Calculations on β1-Ni3Si (+2% biaxial strain in the (001) plane, other dimensions held) with PET-OMat-S (machine-learned potential) (remark: without LO-TO splitting) yield a highest optical phonon frequency at Γ of 298 1/cm.
With rigid-ion Morse (force field), we obtain for orthorhombic Mg3ZnO4 (magnesium zinc oxide) in Pmmm (-2% uniaxial strain along [100]) a cell volume per atom of 9.3 A^3/atom.